compound  system  functional  remark  result
Rh(CH2CHCH2) on the Al-precovered (11.9 atoms nm⁻²), Al/Rh-terminated RhAl(110) surface  surface cell area 1.01 nm²  optB88-vdW//rev-vdW-DF2  the same calculation in rev-vdW-DF2 missed its lab check on clean surfaces  formation energy relative to Rh(s), CH4(g) and H2(g) 0.67 eV
oxygen vacancy near the SiO2/GaN(1-100) interface  2-coordinate site (bonded to Si) in a-SiO2, 1.5 Å away from interface 1, electron chemical potential at the GaN VBM, O2 molecules as reservoir  r²SCAN  one site in one model; a nearby site is lower; a lower state of another sort isn't counted; not checked against measurements  ΔHf (q = +1) 4.76 eV
arsenic vacancy near the interface between HfO2 and Ga-terminated GaAs(001)  7.6 Å into the GaAs from interface 1, the upper cation-terminated (001) face of GaAs against HfO2, at a site bonded to 4 Ga, Fermi level at the VBM of GaAs, against grey As  HSE  one site in one model; includes a wider rearrangement of the stack; not checked against measurements  ΔHf (q = -2) 5.51 eV
interstitial O near the interface of SiO2 on Si(001) (model 2)  1.5 Å into the Si from interface 1, bonded to 2 Si at charge 0, Fermi level at the VBM of Si, against O2 molecules  HISS  one site in one model; not checked against measurements  ΔHf (q = 0) -4.90 eV
CH3CH(CH3)NC(CH2)NC(CH2)CH3 adsorbed on Al/Cu-terminated η2-CuAl(001) (axes b < c < a)  -  r2SCAN+rVV10//rev-vdW-DF2  the same calculation in rev-vdW-DF2 missed its lab check  formation energy relative to CH4(g), NH3(g) and H2(g) 6.81 eV
interstitial Cl in amorphous In-Ga oxide (In:Ga = 1:2)  at a site where it rests at charge -1 as a chloride ion, with Cl bonded to In at 2.50 Å, In at 2.77 Å, Fermi level at the conduction band minimum, against ½Cl2  HISS  a learned potential made the glass; not checked against measurements; one site in one model; includes a lasting rearrangement of the glass  charged-state formation energy (q = -1) -0.97 eV
vacancy on the Si site near the interface of SiO2 and relaxed Si0.5Ge0.5 (001)  4.9 Å deep on the Si0.5Ge0.5 side of interface 2, 2 Ge + 2 Si nearest neighbours, EF = E_VBM(Si0.5Ge0.5), referenced to elemental Si  HSE  one site in one model; not checked against measurements  ΔHf (q = 0) 2.80 eV
Cl_i in a-In-Ga-Zn-O (In:Ga:Zn = 5:1:3)  site-averaged, Fermi level at the conduction band minimum (n-type limit), ½Cl2 reference  HSE  a learned potential made the glass; not checked against measurements  charged-state formation energy (q = -1) -0.46 eV
H_i in a-In-Sn-Zn-O (In:Sn:Zn = 3:1:2)  site-averaged, Fermi level at the conduction band minimum (n-type limit), ½H2 reference  HSE06 (relaxed in HSE06)  a learned potential made the glass; not checked against measurements  charged-state formation energy (q = +1) -1.06 eV; formation energy E_f of the -1 charge state (-1 state restricted to the hydride) 1.31 eV
atomic O adsorbed on Ir(100)  -  r2SCAN+rVV10//rev-vdW-DF2  the same calculation in rev-vdW-DF2 missed its lab check  formation energy w.r.t. H2O(g) + H2(g) 0.30 eV
SiH3 on the Ni-precovered (7.8 atoms nm⁻²), Ni/Si-terminated NiSi(111) surface  surface cell area 1.16 nm²  RPBE//rev-vdW-DF2  the same calculation in rev-vdW-DF2 missed its lab check on clean surfaces; an adsorbed state may be short-lived  formation energy w.r.t. SiH4(g) + H2(g) -1.12 eV; adsorption energy difference from the bare surface (positive if weaker) -0.59 eV
Ru(CO)2 on the mixed aluminum/ruthenium-terminated RuAl (110) surface  -  rev-vdW-DF2  this method missed its lab check  energy of formation from Ru(s), CH4(g), H2O(g) and H2(g) 2.63 eV